| Formula | System | Method | Remark | Result |
|---|---|---|---|---|
| pristine molybdenum (110) substrate | surface Mo atom (bonded to H and 10 Mo, and to P of the adsorbate; level with the adsorbate-free surface's top heavy atom; one of 3 alike) beside reacted PH3 (split into P (on Mo) and 3 × H (on Mo)), areal coverage of 0.89 per square nanometer | PBEsol ΔSCF on r2SCAN+rVV10 geometries | its lab check passed, but had no case like this; other products may be lower | binding energy of the Mo 3d5/2 photoemission line (zero at the Fermi level, calibrated using one measured line) 227.81 eV; binding energy offset of the molybdenum 3d5/2 photoemission peak from the substrate's own peak -0.09 eV |
| pristine tungsten (110) substrate | Mo atom (in Cl2Mo; bonded to 2 Cl, and to 4 W of the surface) of reacted MoCl5 (split into Cl2Mo (on W) and 3 × Cl (on W)), areal coverage of 0.88 per square nanometer | PBEsol ΔSCF on r2SCAN+rVV10 geometries | its lab check passed, but had no case like this; its calibration, in a metal, may not carry over; other products may be lower; less sure for a transition metal in a compound | binding energy of the Mo 3d5/2 photoemission line (zero at the Fermi level, calibrated using one measured line) 227.55 eV |
| Ru(0001)-(2×2) with 0.25 ML of O in hcp sites | Mo atom (bonded to O and 4 Cl, and to O of the surface) of intact adsorbed MoOCl4, areal coverage of 0.99 per square nanometer | PBEsol ΔSCF on r2SCAN+rVV10 geometries | its lab check passed, but had no case like this; its calibration, in a metal, may not carry over; at best metastable, as a reacted form is lower; less sure for a transition metal in a compound | binding energy of the Mo 3d5/2 photoemission line (zero at the Fermi level, calibrated using one measured line) 229.49 eV |
| (101)-oriented α-cristobalite SiO2 with a single-silanol surface concentration of 4.9 × 10¹⁴ cm⁻² | Mo atom (in Cl2H2MoNO; bonded to O, N and 2 Cl, and to O of the surface) of the adsorbed product of the step O-MoOCl3* + NH3 → O-MoOCl2(NH2)* + HCl (earlier: MoOCl4 binds at O-H and loses Cl as HCl), areal coverage of 0.61 per square nanometer | PBEsol ΔSCF on r2SCAN+rVV10 geometries | its lab check passed, but had no case like this; its calibration, in a metal, may not carry over; the product may have lower forms; less sure, as electrons probably drifted into a level that the hole pulls down; functionals disagree widely; less sure for a transition metal in a compound | binding energy E_b of the molybdenum 3d5/2 level with respect to the vacuum level of the surface without adsorbates (calibrated to one measured line) 238.31 eV |
| amorphous Al2O3 between Mo(110) electrodes | Mo atom (bonded to 1 O at 2.41 Å and 10 Mo at 2.60 to 3.25 Å; in the electrode's outer plane) in a stack | PBEsol ΔSCF on r2SCAN geometries | atoms' shifts narrowly missed their lab check; one small model of the interface; the stack has a lower, rebuilt form | molybdenum 3d5/2 photoelectron binding energy E_b below the Fermi level, calibrated to one experimental reference line 228.09 eV; shift in Mo 3d binding energy from its average over the electrode's interior molybdenum atoms -0.04 eV; ΔE_B(Mo 3d, initial state) relative to the electrode interior mean 0.09 eV; final-state (screening) contribution to the Mo 3d binding-energy shift, referenced to the electrode-interior average -0.13 eV |
| clean (100) surface of TiN | Mo atom (in Cl4Mo; bonded to 4 Cl, and to N of the surface) of the adsorbed product of the step MoCl5 → MoCl4* + Cl*, areal coverage of 0.86 per square nanometer | RPBE ΔSCF on r2SCAN+rVV10 geometries | its lab check passed, but had no case like this; its calibration, in a metal, may not carry over; the product may have lower forms; about the mean of a spin-split line; less sure for a transition metal in a compound | binding energy of the Mo 3d5/2 photoemission line (zero at the Fermi level, calibrated using one measured line) 228.17 eV |
| clean (001) face of TiSi2 in the C54 structure | Mo atom (in ClMoO2; bonded to 2 O and Cl, and to 2 Si and Ti of the surface) of reacted MoO2Cl2 (split into ClMoO2 (on Si and Ti) and Cl (on Ti)), areal coverage of 0.64 per square nanometer | RPBE ΔSCF on r2SCAN+rVV10 geometries | its lab check passed, but had no case like this; the thin slab distorts; the surface is metastable, as it has a lower form; its calibration, in a metal, may not carry over; other products may be lower; less sure for a transition metal in a compound | binding energy of the Mo 3d5/2 photoemission line (zero at the Fermi level, calibrated using one measured line) 228.51 eV |
| pristine rhodium (111) substrate | Mo atom (in ClMoO2; bonded to 2 O and Cl, and to Rh of the surface) of the adsorbed product of the step MoO2Cl2 → MoO2Cl* + Cl*, areal coverage of 1.01 per square nanometer | r2SCAN ΔSCF on r2SCAN+rVV10 geometries | its lab check passed, but had no case like this; its calibration, in a metal, may not carry over; the product may have lower forms; less sure for a transition metal in a compound | binding energy of the Mo 3d5/2 photoemission line (zero at the Fermi level, calibrated using one measured line) 229.60 eV |
| pristine copper (111) substrate | Mo atom (in MoO2; bonded to 2 O, and to 3 Cu of the surface) of the adsorbed product of the step MoO2Cl* → MoO2* + Cl* (earlier: MoO2Cl2 dissociates at its bond to Cl), areal coverage of 1.14 per square nanometer | RPBE ΔSCF on r2SCAN+rVV10 geometries | its lab check passed, but had no case like this; its calibration, in a metal, may not carry over; the product may have lower forms; about the mean of a spin-split line; less sure for a transition metal in a compound | binding energy of the Mo 3d5/2 photoemission line (zero at the Fermi level, calibrated using one measured line) 228.49 eV |
| hydroxylated α-Al2O3(0001) surface with 15.3 bridging OH groups per nm² | Mo atom (in Cl3MoO; bonded to O and 3 Cl, and to 3 O of the surface) of the adsorbed product of the step O-H* + MoOCl4 → O-MoOCl3* + HCl, areal coverage of 0.73 per square nanometer | PBEsol ΔSCF on r2SCAN+rVV10 geometries | its lab check passed, but had no case like this; its calibration, in a metal, may not carry over; the product may have lower forms; less sure, as electrons probably drifted into a level that the hole pulls down; functionals disagree widely; less sure for a transition metal in a compound | binding energy E_b of the molybdenum 3d5/2 level with respect to the vacuum level of the surface without adsorbates (calibrated to one measured line) 236.10 eV |
| hydroxylated m-ZrO2(001) at a bridging OH coverage of 7.5 nm⁻² | Mo atom (in ClMoO2; bonded to 2 O and Cl, and to 3 O of the surface) of the adsorbed product of the step O-H* + MoO2Cl2 → O-MoO2Cl* + HCl, areal coverage of 0.93 per square nanometer | r2SCAN ΔSCF on r2SCAN+rVV10 geometries | its lab check passed, but had no case like this; its calibration, in a metal, may not carry over; the product may have lower forms; less sure, as electrons probably drifted into a level that the hole pulls down; functionals disagree widely; less sure for a transition metal in a compound | binding energy E_b of the molybdenum 3d5/2 level with respect to the vacuum level of the surface without adsorbates (calibrated to one measured line) 237.45 eV |